Relaxed structures from a DFT study of these cases:
- an O vacancy with added H near the interface of Al-doped HfO2/SiO2 on Si(001)
- an O vacancy near the interface of Al-doped HfO2/SiO2 on Si(001)

They can include metastable forms and reference structures, such as a clean host or a free molecule. Learned potentials proposed many of the starting structures, and made any amorphous part.

A periodic cell (Al4H5Hf30O129Si122, charge -1), relaxed in r2SCAN:
290
Lattice="10.8885 0 0 0 10.8885 0 1.0586 -0.7859 38.2747" pbc="T T T"
O 3.002 2.767 0.149
Si 9.418 9.193 0.238
Si 1.986 1.521 0.411
Si 6.486 0.748 0.522
Si 9.988 4.231 0.452
Si 1.249 6.497 0.502
Si 7.28 6.907 0.549
Si 4.131 3.832 0.621
Si 4.838 9.914 0.622
Si 0.26 2.596 1.665
Si 0.129 8.132 1.707
Si 8.345 10.764 1.667
Si 5.679 2.571 1.815
Si 2.91 5.42 1.805
Si 8.451 5.353 1.83
Si 5.724 8.117 1.82
Si 3.036 10.831 1.79
Si 9.749 1.254 3.013
Si 1.588 9.45 3.041
Si 1.582 3.973 3.126
Si 7.059 3.971 3.114
Si 4.31 6.763 3.125
Si 4.312 1.29 3.238
Si 9.758 6.762 3.182
Si 7.098 9.427 3.194
Si 0.237 -0.075 4.414
Si 5.705 -0.089 4.526
Si 8.434 2.622 4.45
Si 2.942 2.663 4.534
Si 0.246 5.363 4.485
Si 5.686 5.364 4.452
Si 2.939 8.115 4.466
Si 8.416 8.079 4.565
Si 1.575 1.275 5.842
Si 7.072 1.291 5.845
Si 4.337 4.024 5.842
Si 9.766 4.001 5.839
Si 1.612 6.729 5.835
Si 9.803 9.464 5.839
Si 7.027 6.708 5.869
Si 4.309 9.449 5.859
Si 2.952 -0.068 7.215
Si 8.434 -0.071 7.186
Si 0.237 2.647 7.207
Si 5.698 2.656 7.192
Si 2.986 5.385 7.19
Si 8.406 5.354 7.219
Si 0.252 8.09 7.196
Si 5.668 8.082 7.217
Si 1.63 4.019 8.54
Si 7.063 9.465 8.539
Si 4.338 1.301 8.565
Si 9.768 1.28 8.564
Si 7.042 3.999 8.581
Si 4.318 6.724 8.584
Si 9.774 6.741 8.572
Si 1.59 9.447 8.569
Si 5.725 -0.058 9.913
Si 11.109 -0.085 9.928
Si 8.403 2.621 9.918
Si 2.976 2.668 9.923
Si 0.289 5.384 9.905
Si 5.686 5.368 9.936
Si 2.954 8.095 9.918
Si 8.399 8.115 9.926
Si 1.605 1.277 11.246
Si 9.809 3.986 11.199
Si 4.347 9.453 11.225
Si 7.074 1.28 11.336
Si 4.338 4.014 11.316
Si 1.62 6.752 11.316
Si 7.028 6.761 11.281
Si 9.734 9.477 11.328
Si 8.476 5.377 12.505
Si 3.015 -0.064 12.56
Si 11.116 2.618 12.594
Si 5.716 2.656 12.676
Si 3.014 5.414 12.68
Si 5.627 8.111 12.657
Si 11.118 8.121 12.656
Si 8.387 -0.081 12.772
Si 1.603 4.014 13.895
Si 7.118 4.096 13.911
Si 1.664 9.477 13.934
Si 4.343 1.264 13.995
Si 9.742 6.73 13.961
Si 9.79 1.308 14.095
Si 4.334 6.746 14.148
Si 6.947 9.439 14.101
Si 2.811 2.526 15.217
Si 10.938 5.146 15.214
Si 6.282 5.866 15.206
Si 7.928 7.606 15.166
Si 0.677 0.24 15.252
Si 8.656 3.009 15.295
Si 3.05 8.297 15.432
Si 5.289 10.53 15.44
O 1.7 1.423 15.718
O 9.817 4.077 15.725
O 4.17 9.406 15.877
H 3.429 3.167 16.402
O 0.778 5.674 16.561
H 8.287 7.885 16.578
O 7.941 2.606 16.701
O 11.31 10.365 16.672
O 5.725 0.329 16.834
O 6.229 5.343 16.755
O 2.265 7.784 16.786
Si 1.249 6.803 17.605
O 9.939 1.396 17.825
Si 10.584 -0.057 18.022
Si 8.474 2.028 18.12
O 10.804 7.532 18.18
O 9.4 9.745 18.248
O 4.205 4.952 18.277
Si 5.713 5.511 18.269
Si 6.048 0.144 18.425
O 7.418 0.966 18.647
O 5.712 7.048 18.735
O 6.387 9.481 18.699
O 1.953 6.112 18.872
Si 9.654 8.325 18.977
O 8.24 7.592 19.116
O 0.659 -0.136 19.349
O 8.665 3.112 19.287
O 6.626 4.678 19.281
O 4.877 0.694 19.375
Si 3.103 5.12 19.446
Si 6.7 8.101 19.454
O 2.513 3.634 19.756
Si 7.718 4.008 20.239
O 10.217 8.771 20.474
Si 10.799 10.343 20.74
O 9.562 0.538 20.84
O 8.776 5.105 20.829
O 3.752 5.733 20.787
O 6.53 8.173 21.043
H 0.968 2.183 21.145
O 6.817 0.183 21.244
Si 2.17 3.029 21.227
Hf 4.847 0.719 21.384
O 6.939 3.228 21.429
Si 8.279 0.363 21.827
O 3.4 2.186 21.887
O 3.867 10.105 22.003
O 0.657 10.055 22.121
O 1.82 4.339 22.152
O 1.844 7.655 22.162
Si 9.062 5.65 22.311
O 8.749 7.244 22.426
Al 7.456 8.451 22.459
O 8.687 9.787 22.529
Hf 3.023 6.225 22.561
Hf 10.774 8.213 22.771
O 10.601 5.758 22.852
O 8.231 1.344 23.123
O 5.411 1.422 23.299
O 8.151 4.75 23.303
Hf 6.849 2.883 23.419
O 4.226 7.545 23.439
Hf 2.939 9.264 23.544
Al 0.837 4.429 23.67
O 6.893 8.857 24.068
O 5.083 3.731 24.302
O 2.02 5.596 24.349
Hf 3.731 2.03 24.384
O 1.855 2.945 24.378
O 1.195 8.485 24.366
O 2.656 0.266 24.493
O 10.342 3.803 24.646
Hf 8.586 10.366 24.643
O 10.341 0.385 24.661
Hf 5.518 7.86 25.233
Hf 8.708 5.083 25.33
O 6.915 6.111 25.28
Hf 11.136 1.994 25.362
O 7.483 3.392 25.371
O 3.966 9.237 25.357
O 7.605 0.786 25.743
O 4.33 6.257 25.853
O 10.014 6.408 26.044
Hf 10.853 8.294 25.953
Hf 5.667 4.649 26.111
O 4.27 1.44 26.257
Hf 2.516 5.392 26.261
O 9.099 9.357 26.325
Hf 2.947 -0.241 26.605
O 1.53 1.493 26.777
O 3.837 3.96 26.843
O 1.488 6.935 26.931
O 6.086 8.454 27.024
O 1.332 9.486 27.028
Hf 7.982 2.123 27.089
O 9.99 2.233 27.095
O 0.926 4.371 27.212
O 8.606 4.642 27.391
O 6.231 3.161 27.581
O 6.062 5.812 27.86
Hf 10.377 5.711 28.035
Hf 4.322 2.405 28.23
O 10.374 7.911 28.176
O 3.665 9.073 28.182
O 7.858 0.398 28.349
Hf 8.921 9.453 28.288
Hf 0.83 2.584 28.44
O 3.086 0.73 28.482
Hf 1.806 8.078 28.599
Hf 5.468 7.616 28.672
O 3.496 6.594 28.852
O 10.386 -0.352 29
O 2.648 3.313 29.067
Hf 7.043 4.694 29.174
O 7.696 8.305 29.335
O 5.347 0.952 29.502
O 10.666 4.024 29.469
O 7.841 2.868 29.623
O 0.888 6.386 29.644
O 5.059 3.969 29.732
O 8.906 5.806 29.752
Hf 3.802 -0.551 29.861
Hf 7.303 1.086 30.113
Hf 3.384 4.997 30.07
O 1.794 9.528 30.154
O 0.894 1.675 30.331
O 6.418 6.343 30.411
O 4.977 8.668 30.421
Al 8.042 7.139 30.697
Hf 11.024 -0.23 30.811
Hf 10.804 5.279 31.028
O 8.868 0.143 31.118
O 1.854 4.5 31.46
O 3.878 6.082 31.707
O 3.774 -0.055 31.768
O 6.521 0.262 31.86
Al 1.275 2.541 31.869
O 9.43 6.656 32.003
O 7.423 8.252 31.998
Hf 5.341 7.584 32.176
O 10.16 9.179 32.186
O 10.715 3.546 32.463
O 0.906 6.941 32.511
O 11.456 0.848 32.613
Si 5.089 -0.039 32.664
Hf 7.984 9.998 32.712
O 2.718 2.449 32.816
Si 10.393 7.701 32.843
O 7.259 3.447 33.146
O 6.172 6.029 33.156
O 5.527 9.402 33.233
Hf 2.52 5.906 33.254
O 3.449 7.907 33.334
O 5.081 1.311 33.545
O 9.128 1.431 33.636
O 4.68 3.883 33.607
Si 6.165 4.552 33.738
Si 3.942 2.443 33.811
Si 10.689 1.001 34.023
Si 10.86 3.756 34.127
Si 8.246 2.716 34.235
O 1.018 4.922 34.315
O 10.101 7.992 34.441
O 7.579 -0.508 34.649
O 3.419 -0.483 34.682
O 11.34 2.298 34.742
O 9.329 3.858 34.688
Si 3.193 8.803 34.675
O 10.705 -0.341 34.919
O 3.471 5.809 35.003
O 1.618 8.571 34.998
O 6.63 4.639 35.278
O 7.39 2.026 35.415
O 3.544 2.069 35.356
Si 11.009 9.01 35.378
Si 7.047 0.476 35.813
Si 3.872 0.558 35.871
O 4.061 8.184 35.894
O 5.455 0.35 36.187
Si 3.91 6.618 36.304
Si 6.374 4.945 36.811
O 5.298 6.132 36.975
O 10.818 8.909 36.981
O 2.91 0.175 37.142
O 7.86 0.203 37.2
H 10.38 2.894 37.519
O 5.848 3.605 37.526
O 7.751 5.399 37.496
O 2.803 6.526 37.472
H 5.596 8.789 37.492
O 1.274 4.558 38.243
O 9.399 7.217 38.247

A periodic cell (Al4H5Hf30O129Si122, charge +1), relaxed in r2SCAN:
290
Lattice="10.8885 0 0 0 10.8885 0 1.0586 -0.7859 38.2747" pbc="T T T"
O 2.972 2.772 0.118
Si 9.379 9.164 0.276
Si 1.944 1.534 0.381
Si 6.433 0.74 0.538
Si 9.937 4.221 0.476
Si 1.2 6.479 0.529
Si 7.224 6.894 0.529
Si 4.788 9.905 0.638
Si 4.088 3.83 0.651
Si 0.215 2.581 1.677
Si 0.081 8.108 1.746
Si 8.296 10.751 1.683
Si 5.625 2.558 1.843
Si 8.381 5.339 1.837
Si 2.857 5.404 1.841
Si 5.67 8.094 1.825
Si 2.969 10.825 1.78
Si 9.7 1.24 3.038
Si 7.002 3.959 3.149
Si 1.534 9.444 3.07
Si 1.524 3.954 3.159
Si 9.69 6.738 3.21
Si 4.258 6.751 3.157
Si 7.04 9.406 3.212
Si 4.243 1.272 3.255
Si 0.176 -0.092 4.456
Si 8.378 2.603 4.487
Si 0.179 5.34 4.522
Si 5.624 5.347 4.496
Si 2.882 8.101 4.502
Si 2.88 2.64 4.574
Si 8.351 8.061 4.6
Si 5.638 10.777 4.551
Si 1.512 1.256 5.893
Si 7.005 1.268 5.882
Si 4.271 4.005 5.89
Si 9.705 3.979 5.89
Si 1.548 6.71 5.877
Si 6.965 6.69 5.919
Si 4.249 9.43 5.906
Si 9.736 9.445 5.886
Si 8.36 -0.094 7.243
Si 5.633 2.632 7.243
Si 2.914 5.36 7.249
Si 11.072 8.066 7.249
Si 2.887 -0.093 7.27
Si 11.059 2.623 7.27
Si 8.341 5.331 7.275
Si 5.602 8.061 7.277
Si 4.27 1.279 8.625
Si 9.694 1.257 8.63
Si 1.558 3.994 8.618
Si 6.978 3.972 8.641
Si 4.25 6.698 8.648
Si 9.707 6.716 8.636
Si 1.521 9.422 8.63
Si 6.993 9.442 8.614
Si 5.649 -0.076 9.989
Si 11.036 -0.113 9.997
Si 2.907 2.634 10.003
Si 8.332 2.598 9.999
Si 5.623 5.338 10.005
Si 11.093 5.355 9.99
Si 2.876 8.062 9.989
Si 8.334 8.087 10.004
Si 1.521 1.248 11.333
Si 9.721 3.963 11.309
Si 4.26 9.432 11.294
Si 7.002 1.258 11.426
Si 4.278 3.982 11.392
Si 1.537 6.722 11.401
Si 6.968 6.722 11.365
Si 9.67 9.45 11.414
Si 8.393 5.345 12.649
Si 2.91 -0.115 12.653
Si 11.041 2.594 12.701
Si 2.938 5.369 12.749
Si 5.557 8.09 12.707
Si 5.648 2.634 12.783
Si 11.036 8.086 12.763
Si 8.32 -0.107 12.861
Si 1.546 3.978 14.006
Si 4.247 1.222 14.059
Si 7.031 4.066 14.083
Si 9.678 6.701 14.106
Si 1.571 9.428 14.073
Si 9.716 1.278 14.211
Si 4.259 6.729 14.178
Si 6.882 9.389 14.17
Si 2.727 2.456 15.325
Si 6.141 5.865 15.322
Si 7.843 7.572 15.302
Si 0.577 0.188 15.397
Si 8.622 2.998 15.435
Si 10.922 5.132 15.359
Si 3 8.233 15.536
Si 5.209 10.482 15.467
O 9.794 4.059 15.845
O 1.622 1.357 15.866
O 4.116 9.355 15.965
H 3.36 3.092 16.51
O 0.768 5.6 16.744
H 8.189 7.899 16.712
O 11.159 10.331 16.835
O 5.639 0.314 16.863
O 7.983 2.644 16.906
O 5.819 5.457 16.883
O 2.314 7.677 16.944
Si 1.223 6.77 17.751
O 10.034 1.45 18.091
O 10.788 7.593 18.193
Si 10.727 0.001 18.272
Si 8.498 1.933 18.253
Si 6.099 0.035 18.383
Si 5.528 5.438 18.447
O 7.573 0.666 18.519
O 6.258 9.333 18.641
O 3.995 5.009 18.689
O 9.678 9.85 18.913
O 6.367 4.259 19.158
O 1.78 6.146 19.161
O 5.867 6.832 19.176
O 8.341 7.719 19.331
Si 9.854 8.296 19.302
O 1.051 0.128 19.384
O 5.106 0.746 19.46
O 8.457 2.856 19.596
Si 6.768 8.117 19.572
Si 2.857 5.125 19.809
O 2.202 3.669 20.157
Si 7.405 3.858 20.289
O 8.246 5.174 20.768
O 10.579 8.229 20.758
Si 0.787 0.737 20.861
O 10.044 0.942 21.011
O 6.568 8.488 21.126
O 7.185 0.378 21.208
O 3.481 5.61 21.247
Hf 5.239 1.022 21.4
Si 2.012 2.652 21.414
O 6.633 3.171 21.57
Si 8.666 0.585 21.757
O 1.169 -0.353 22.127
O 4.134 -0.434 22.089
O 3.483 2.279 22.116
Si 8.846 5.765 22.12
O 10.52 5.716 22.201
O 8.656 7.346 22.426
O 2.138 7.802 22.446
Al 7.6 8.767 22.448
O 1.041 3.265 22.562
Hf 10.949 7.833 22.629
O 8.959 10.013 22.572
H 0.706 -0.041 22.936
O 8.488 1.6 23.032
Hf 3.431 6.413 23.01
O 8.231 4.886 23.33
O 4.583 7.984 23.328
Al 11.362 4.667 23.375
Hf 3.036 9.554 23.384
O 5.659 1.446 23.464
Hf 7.025 2.94 23.606
O 1.821 5.651 24.015
O 7.066 9.213 24.101
O 0.827 8.994 24.186
Hf 3.891 2.092 24.323
O 5.166 3.795 24.319
O 2.658 0.445 24.489
O 10.534 0.819 24.496
O 10.162 6.939 24.492
Hf 8.754 -0.016 24.569
O 10.398 4.165 24.782
O 2.291 3.27 24.968
Hf 5.675 8.19 25.121
O 6.877 6.438 25.238
Hf 8.757 5.608 25.341
O 4.147 6.219 25.276
O 3.995 9.397 25.311
Hf 11.316 2.352 25.408
O 7.528 3.852 25.416
O 7.704 1.327 25.5
Hf 10.971 8.245 25.879
Hf 5.66 4.849 26.023
Hf 2.419 5.087 25.981
O 9.385 9.572 25.994
O 4.311 1.509 26.292
Hf 2.957 -0.127 26.562
O 1.497 1.379 26.789
O 1.266 6.714 26.885
Hf 8.145 2.54 27.049
O 3.917 4.218 26.977
O 9.5 7.121 27.013
O 6.425 8.654 27.023
O 1.488 9.298 27.007
O 10.113 2.262 27.118
O 0.97 4.19 27.145
O 8.781 4.644 27.292
O 6.239 3.324 27.485
O 6.117 5.942 27.793
Hf 8.487 9.218 27.843
O 7.953 0.275 28.125
Hf 10.507 5.552 28.061
O 3.868 9.064 28.109
Hf 4.423 2.454 28.207
O 3.065 0.793 28.487
Hf 1.012 2.479 28.492
Hf 2.025 7.99 28.539
Hf 5.61 7.727 28.697
O 3.559 6.62 28.906
O 10.142 9.434 28.962
Hf 7.031 4.726 29.124
O 2.744 3.307 29.153
O 5.425 0.919 29.309
O 7.941 2.811 29.275
O 7.615 8.194 29.306
O 10.861 4.02 29.484
O 11.526 6.64 29.509
O 8.891 5.714 29.744
Hf 3.833 -0.551 29.789
O 5.207 3.904 29.756
Hf 7.393 1.022 29.874
O 1.875 9.434 29.99
Hf 3.571 5.03 30.13
O 11.629 1.343 30.19
O 6.404 6.304 30.384
O 5.03 8.7 30.418
Hf 10.823 -0.6 30.613
Al 8.061 7.055 30.719
O 8.891 0.092 30.911
Hf 10.902 5.301 31.062
O 1.947 4.897 31.358
O 3.803 -0.006 31.66
O 6.562 0.39 31.699
O 4.002 6.173 31.714
Al 1.151 2.05 31.818
O 9.425 6.566 32.03
O 7.446 8.229 31.959
O 10.854 3.388 32.227
Hf 5.395 7.631 32.221
O 10.025 9.117 32.175
Si 5.136 0.084 32.53
O 11.383 0.529 32.529
O 11.779 7.058 32.472
O 2.668 2.438 32.559
Hf 7.896 10.036 32.678
Si 10.33 7.666 32.879
O 7.187 3.435 33.083
O 5.659 9.55 33.108
Hf 2.537 6.025 33.194
O 6.2 6.05 33.174
O 3.517 8.007 33.322
O 5.065 1.427 33.389
O 9.084 1.356 33.458
O 4.578 3.952 33.454
Si 3.856 2.49 33.641
Si 6.105 4.547 33.711
Si 10.612 0.855 33.932
Si 10.918 3.651 33.906
Si 8.232 2.681 34.102
O 1.012 4.873 34.057
O 9.38 3.799 34.418
O 11.355 2.18 34.508
O 10.068 7.935 34.467
O 7.569 -0.492 34.611
O 3.439 -0.444 34.617
Si 3.163 8.857 34.683
O 10.581 -0.395 34.926
O 1.575 8.621 34.913
O 3.385 5.872 34.969
O 3.448 2.106 35.173
O 6.52 4.544 35.256
O 7.483 2.016 35.352
Si 10.968 8.97 35.407
Si 7.041 0.499 35.797
Si 3.833 0.638 35.802
O 3.98 8.213 35.912
O 5.43 0.475 36.068
Si 3.842 6.634 36.309
Si 6.324 4.935 36.797
O 5.256 6.137 36.894
O 10.829 8.86 36.998
O 2.88 0.251 37.066
O 7.791 0.198 37.194
O 7.71 5.423 37.432
H 10.346 2.884 37.529
O 2.754 6.495 37.475
H 5.568 8.804 37.495
O 5.81 3.62 37.554
O 9.352 7.206 38.237
O 1.222 4.549 38.252

A periodic cell (Al4H5Hf30O129Si122, charge +1), relaxed in r2SCAN:
290
Lattice="10.8885 0 0 0 10.8885 0 1.0586 -0.7859 38.2747" pbc="T T T"
O 2.973 2.784 0.119
Si 9.392 9.186 0.281
Si 1.948 1.544 0.39
Si 9.942 4.237 0.456
Si 1.206 6.488 0.519
Si 7.251 6.915 0.544
Si 6.455 0.763 0.567
Si 4.09 3.841 0.648
Si 4.811 9.929 0.631
Si 0.213 2.595 1.66
Si 0.089 8.118 1.735
Si 8.309 10.761 1.695
Si 5.627 2.576 1.847
Si 2.858 5.415 1.83
Si 8.4 5.353 1.834
Si 5.678 8.111 1.813
Si 2.981 10.834 1.77
Si 9.708 1.257 3.027
Si 1.542 9.455 3.049
Si 1.524 3.963 3.139
Si 7.009 3.978 3.134
Si 4.262 6.766 3.135
Si 4.245 1.283 3.245
Si 9.702 6.75 3.2
Si 7.043 9.416 3.205
Si 0.181 -0.082 4.429
Si 8.379 2.616 4.463
Si 0.183 5.347 4.501
Si 5.625 5.362 4.469
Si 2.884 8.111 4.476
Si 5.64 10.786 4.532
Si 2.876 2.649 4.55
Si 8.353 8.067 4.581
Si 1.55 6.718 5.842
Si 1.508 1.263 5.864
Si 7.005 1.281 5.851
Si 4.268 4.016 5.853
Si 9.702 3.989 5.86
Si 6.962 6.7 5.891
Si 4.246 9.439 5.876
Si 9.738 9.456 5.851
Si 2.881 -0.087 7.233
Si 8.359 -0.085 7.2
Si 5.625 2.641 7.2
Si 11.051 2.629 7.231
Si 8.334 5.337 7.237
Si 2.912 5.37 7.207
Si 5.597 8.069 7.241
Si 11.069 8.071 7.204
Si 4.262 1.287 8.576
Si 9.687 1.262 8.587
Si 1.551 4.003 8.562
Si 6.964 3.981 8.594
Si 4.242 6.706 8.605
Si 9.7 6.726 8.585
Si 1.515 9.421 8.581
Si 6.987 9.455 8.562
Si 5.637 -0.071 9.933
Si 11.029 -0.119 9.94
Si 2.895 2.643 9.941
Si 8.31 2.6 9.94
Si 11.087 5.362 9.926
Si 2.868 8.068 9.94
Si 8.322 8.096 9.94
Si 5.606 5.342 9.956
Si 9.706 3.97 11.222
Si 4.252 9.439 11.241
Si 1.52 1.241 11.257
Si 4.256 3.984 11.335
Si 1.53 6.72 11.34
Si 6.948 6.741 11.293
Si 9.654 9.45 11.349
Si 6.975 1.266 11.366
Si 8.374 5.359 12.545
Si 2.918 -0.094 12.596
Si 11.012 2.574 12.587
Si 5.613 2.634 12.726
Si 2.92 5.366 12.697
Si 5.54 8.094 12.654
Si 11.028 8.085 12.685
Si 8.291 -0.108 12.779
Si 1.509 3.934 13.891
Si 4.237 1.231 14.047
Si 7.001 4.095 13.965
Si 9.656 6.699 14.003
Si 1.562 9.445 13.972
Si 9.679 1.287 14.1
Si 4.244 6.727 14.129
Si 6.859 9.409 14.109
Si 10.861 5.074 15.2
Si 7.84 7.589 15.198
Si 0.521 0.182 15.277
Si 2.661 2.443 15.27
Si 8.554 2.996 15.305
Si 6.156 5.882 15.251
Si 2.984 8.261 15.435
Si 5.21 10.49 15.464
O 1.563 1.331 15.806
O 9.73 4.038 15.767
O 4.1 9.361 15.919
H 3.255 3.103 16.46
O 0.803 5.542 16.523
H 8.181 7.922 16.603
O 7.815 2.621 16.723
O 11.018 10.281 16.666
O 5.961 5.465 16.835
O 2.248 7.699 16.811
O 5.658 0.26 16.889
Si 1.163 6.73 17.533
O 9.774 1.352 17.871
O 10.672 7.485 17.924
Si 10.454 -0.088 18.069
Si 8.353 2.065 18.134
Si 5.525 5.531 18.366
Si 6.003 0.097 18.459
O 4.036 4.909 18.464
O 9.399 9.704 18.609
O 7.296 1.03 18.729
O 6.389 9.45 18.774
O 1.735 6.058 18.907
O 5.58 7.019 18.999
Si 9.664 8.151 18.986
O 8.185 7.5 19.051
O 0.689 0.063 19.243
O 8.61 3.191 19.278
O 6.472 4.625 19.292
O 4.848 0.588 19.484
Si 2.795 4.978 19.473
Si 6.714 8.064 19.506
O 2.107 3.494 19.662
Si 7.65 4.086 20.212
O 10.379 8.102 20.446
Si 11.346 0.638 20.741
O 8.611 5.281 20.801
Si 1.963 2.476 20.927
O 9.723 1.002 20.956
O 3.3 5.44 20.953
O 6.698 8.188 21.122
O 6.953 0.257 21.331
Hf 4.943 0.783 21.447
H 11.365 4.053 21.42
O 6.951 3.275 21.45
O 3.346 2.109 21.643
Si 8.443 0.52 21.825
O 0.783 10.385 21.866
O 1.062 3.52 21.989
O 1.988 7.975 22.155
Hf 10.918 8.587 22.234
O 3.98 10.193 22.192
Si 9.106 5.754 22.256
Al 7.628 8.572 22.495
O 8.922 9.907 22.499
O 10.685 5.569 22.557
Hf 3.126 6.5 22.572
O 8.938 7.353 22.663
O 8.24 1.417 23.194
O 8.195 4.857 23.282
O 5.362 1.592 23.406
Hf 6.871 3.003 23.418
O 4.341 7.716 23.48
Al 0.773 4.409 23.584
Hf 2.942 9.482 23.646
O 2.039 5.654 24.046
O 7.004 9.021 24.092
O 0.847 8.784 24.231
O 5.168 3.904 24.292
O 2.721 0.433 24.616
O 1.995 3.219 24.564
O 10.351 3.791 24.624
Hf 8.55 -0.228 24.66
O 10.357 0.594 24.659
Hf 3.87 2.219 24.733
Hf 8.762 5.145 25.264
O 6.956 6.228 25.285
Hf 5.623 7.957 25.256
O 7.54 3.464 25.381
O 3.991 9.292 25.421
Hf 11.22 2.108 25.457
O 10.282 6.329 25.689
O 7.604 0.896 25.847
O 4.318 6.292 25.867
Hf 2.507 5.223 26.025
Hf 11.037 8.205 26.025
O 9.303 9.342 26.009
Hf 5.727 4.761 26.122
O 4.474 1.326 26.437
O 3.862 3.799 26.574
Hf 3.023 -0.197 26.723
O 1.663 1.499 26.816
O 1.595 6.82 26.952
O 6.362 8.54 27.037
O 1.01 4.292 27.094
O 1.466 9.357 27.114
O 10.111 2.238 27.186
Hf 8.094 2.271 27.194
O 8.717 4.678 27.33
O 6.267 3.269 27.562
O 9.983 7.661 27.818
O 6.134 5.873 27.883
Hf 10.467 5.664 27.991
Hf 8.707 9.28 28.02
O 3.877 9.107 28.198
O 7.957 0.375 28.32
Hf 4.471 2.396 28.334
Hf 1.033 2.611 28.5
O 3.11 0.783 28.603
Hf 2.086 7.986 28.642
Hf 5.651 7.701 28.746
O 3.655 6.629 29.001
O 10.227 9.987 29.036
O 2.815 3.413 29.082
Hf 7.124 4.727 29.185
O 7.981 2.834 29.4
O 10.881 4.103 29.442
O 7.664 8.264 29.359
O 5.445 0.949 29.482
O 11.689 6.597 29.566
O 5.248 3.894 29.814
O 8.946 5.765 29.762
Hf 3.875 -0.55 29.931
Hf 7.434 1.078 30.083
O 1.906 9.476 30.106
Hf 3.635 5.043 30.221
O 0.857 1.526 30.27
O 6.476 6.323 30.428
O 5.073 8.701 30.48
Hf 10.96 -0.412 30.742
Al 8.111 7.101 30.756
Hf 10.962 5.368 31.042
O 8.943 0.202 31.117
O 2 4.858 31.426
O 3.838 -0.041 31.808
O 6.582 0.338 31.83
O 4.06 6.184 31.795
Al 1.219 2.214 31.9
O 9.493 6.631 32.027
O 7.503 8.269 32.009
O 10.125 9.177 32.202
O 10.882 3.496 32.325
Hf 5.449 7.656 32.287
O 0.953 7.072 32.497
O 11.458 0.676 32.612
O 2.758 2.489 32.626
Si 5.168 0.049 32.684
Hf 7.987 10.049 32.763
Si 10.406 7.719 32.889
O 7.264 3.471 33.13
O 6.284 6.08 33.207
Hf 2.581 6.04 33.253
O 5.694 9.513 33.252
O 3.544 8.024 33.364
O 5.131 1.438 33.48
O 4.664 3.972 33.5
O 9.155 1.443 33.575
Si 3.937 2.52 33.711
Si 6.178 4.582 33.744
Si 10.682 0.96 34.022
Si 10.949 3.75 34.005
Si 8.288 2.749 34.195
O 1.064 4.951 34.178
O 9.415 3.885 34.53
O 10.116 7.998 34.474
O 11.412 2.284 34.61
O 3.505 -0.416 34.652
O 7.625 -0.435 34.678
Si 3.212 8.885 34.72
O 10.657 -0.33 34.966
O 3.481 5.884 35
O 1.623 8.663 34.953
O 3.504 2.14 35.237
O 6.576 4.592 35.291
O 7.504 2.079 35.423
Si 11.015 9.023 35.429
Si 3.879 0.664 35.849
Si 7.083 0.554 35.853
O 4.024 8.238 35.95
O 5.472 0.502 36.137
Si 3.897 6.658 36.343
Si 6.354 4.953 36.831
O 5.302 6.168 36.956
O 10.851 8.898 37.015
O 2.895 0.252 37.08
O 7.846 0.247 37.24
H 10.342 2.904 37.513
O 7.748 5.41 37.466
O 2.779 6.513 37.48
H 5.613 8.841 37.482
O 5.816 3.631 37.556
O 1.228 4.564 38.232
O 9.364 7.231 38.234
